DFT results

optPBE-vdW gives the (100) facet of calcium rhodium antimonide Ca$_2$Rh$_2$Sb (space group C2/c) (4.8 Å thick) a DOS within ~0.2 eV of E$_F$ of 0.624 states/eV per atom. hybrid DFT (HSE06) predicts that In$_3$Ga$_3$As$_2$Sb$_4$ (space group Pmm2) has a theoretical widest band gap in the vicinity of the Fermi level of 0.219 eV and a theoretical energy gap between occupied and unoccupied states of 0.219 eV. PBEsol+DMFT predicts that a Sc substitutional on Ca (Sc$_{Ca}$) in calcium manganese nickel arsenide Ca$_2$MnNi$_3$As$_4$ (space group C222) (1 out of 6) has a largest long-lived d-shell local moment in the paramagnetic state of 3.414 Bohr magnetons and a highest instantaneous on-site magnetic moment of the d electrons of 3.580 Bohr magnetons. DFT-LDA predicts that a neutral Ga-on-Mg antisite (next to 1 Ga, 10 Mg and 1 Mn) in Mg14MnGa (space group P-6m2) (48-atom cell) (remark: doubtful) has a total magnetic moment per cell of 10.43 Bohr magnetons. PBEsol+D3(BJ) predicts that Sn2Se3 (space group R-3m) has a DOS within ~0.2 eV of E$_F$ of 0.355 states/eV per atom. DFT (r2SCAN) gives Ti2VTa2C5 (space group Cm) a theoretical E$_g$ of 0.0 eV. DFT-LDA gives a Br substitutional on Se (Br$_{Se}$) (site 1 of 2) in Sc$_8$C$_3$Se$_4$O (space group R$\bar{3}$m) (1 out of 8) a DOS within ~0.4 eV of E$_F$ of 0.328 states/eV per atom. hybrid DFT (HSE06) gives a neutral Ga-on-In antisite in In2Ga3As4Sb (space group I-4m2) (30-atom cell) a theoretical widest band gap in the vicinity of the Fermi level of 0.381 eV and a theoretical energy gap between occupied and unoccupied states of 0.381 eV. hybrid DFT (HSE06) gives the (010) facet of Ni-Au-Ag-Sn compound Ni$_2$AuAgSn$_4$ (space group C2/m) (4.1 Å thick) (remark: doubtful) a DOS within ~0.2 eV of E$_F$ of 0.422 states/eV per atom. DFT (PBEsol) predicts that the (100) facet of Y-Au compound YAu$_4$ (space group C2/m) (10.0 Å thick) has a DOS within ~0.2 eV of E$_F$ of 0.394 states/eV per atom. DFT (r2SCAN) gives the (10$\bar{1}$0) facet of Ir-Co-Pt compound IrCo$_4$Pt (space group P$\bar{3}$m1) (9.0 Å thick) a theoretical E$_g$ of 0.0 eV. EV93 predicts that a neutral Sb vacancy in CuSnSb2 (space group I-42d) (32-atom cell) has a DOS within ~0.4 eV of E$_F$ of 0.518 states/eV per atom. DFT (r2SCAN) predicts that a (001)-oriented cementite-type Cr$_3$C surface (6.7 Å thick) has a surface energy per unit area of 3.0 J/m2. r²SCAN50 predicts that the cesium nickel chloride Cs$_2$NiCl$_5$ (space group I4mm) has a magnetic moment of 0.1 μB per atom. DFT (r2SCAN) gives a Si substitutional on Al (Si$_{Al}$) in calcium aluminum telluride CaAl$_2$Te$_4$ (space group Cccm) (1 out of 12) a ΔE$_{sub}$ of 2.2 eV. DFT-LDA predicts that a Cl substitutional on C (Cl$_{C}$) (site 4 of 4) in ordered Ta$_{1.75}$Nb$_{0.25}$C (space group P3m1) (1 out of 16) has a theoretical energy gap between occupied and unoccupied states of 0.000 eV.